DFT results

Compound, Case, Method, Remark, Result
wurtzite GaN, "complex formed by Ge at the Ga position and an interstitial H atom (Ge_{Ga}–H_{i}), net spin 1 μB at charge +1 and 0 μB at charge 0, in a metastable form at charge +1", HSE06, one charge is never the lowest (negative U); the pair isn't bound at some charges; such energies were too low in their lab check, "vertical emission energy for radiative capture of an electron by the defect in charge state +1 0.68 eV; vertical photoionisation energy for electron release from charge state 0 2.92 eV; vertical luminescence energy for valence-band hole capture, initial defect charge 0 0.29 eV; E_abs for hole photoemission to the valence band from q = +1 (vertical) 2.54 eV"
atomic F adsorbed on α-cristobalite SiO2(101) with 4.9 Cl per nm², "coverage 0.61 per nm², reacted: on 1 Si, Cl came loose from the slab, and in the surface 1 Si-Cl bond opened", RPBE-D3//r2SCAN+rVV10, not checked against measurements; other products may be lower, energy change on reactive adsorption of the gas-phase molecule (negative if exothermic) -2.20 eV
an adlayer of atomic W on W(110), 1.14 nm² cell, rev-vdW-DF2, "at best metastable in rev-vdW-DF2; a forced packing, past saturation", "work function at an adsorbate density of 14.9 nm⁻² 4.56 eV; Δq_Bader per adsorbate (mean, negative for electron gain) at 14.9 nm⁻² -0.06 e"
amorphous 5:1:3 indium-gallium-zinc oxide, "O atom (bonded to 2 In, 1 Ga and 1 Zn; 2.78 Å from the defect) at interstitial H (charge -1; as H on metal; nearest metals In at 1.9 Å, In at 2.1 Å, Ga at 2.2 Å, Zn at 3.0 Å and Zn at 3.1 Å)", r²SCAN, "not checked against measurements; a learned potential made the glass; usually not the lowest form at this charge; without the cell's charged background, about 0.2 eV higher per unit of positive charge; with the core hole its sign may differ", initial-state O 1s core-level binding energy shift relative to the O average in the defect-free film 0.37 eV; initial-state O 1s core-level shift (CLS) from the same atom's binding energy in the pristine structure -0.35 eV